r2SCAN+rVV10 gives C5H18CeClO10 [P-1, no. 2] an electron density of states mass of 26 m_e, an effective density of conduction states at 300 K of 3.4e+21 per cm³, a distance to the next conduction band of its spin of 0.01 eV, a distance to the conduction bottom of the other spin of 0.78 eV, a hole density of states mass of 22 m_e and an effective density of valence states at 300 K of 2.6e+21 per cm³.
DFT (r2SCAN) gives ReRb2O2F4 [Cmc21, no. 36] an electron density of states mass of 17 m_e, an effective density of conduction states at 300 K of 1.7e+21 per cm³, a distance to the next conduction band of its spin of 0.39 eV, a hole density of states mass of 29 m_e, an effective density of valence states at 300 K of 4e+21 per cm³ and a distance to the next valence band of its spin of 2.88 eV.
r2SCAN+rVV10 predicts that C14H14Cl2CoN4 [P21, no. 4] has an electron density of states mass of 8.7 m_e, an effective density of conduction states at 300 K of 6.4e+20 per cm³, a distance to the next conduction band of its spin of 0.00 eV, a distance to the conduction bottom of the other spin of 1.44 eV, a hole density of states mass of 15 m_e and an effective density of valence states at 300 K of 1.5e+21 per cm³.
r2SCAN+rVV10 predicts that InK2Rb3I6 [C2/m, no. 12] has an electron density of states mass of 1.2 m_e, an effective density of conduction states at 300 K of 3.2e+19 per cm³, a distance to the next conduction band of 0.45 eV, a hole mass of 5.2 m_e, a hole density of states mass of 11 m_e and an effective density of valence states at 300 K of 9.1e+20 per cm³.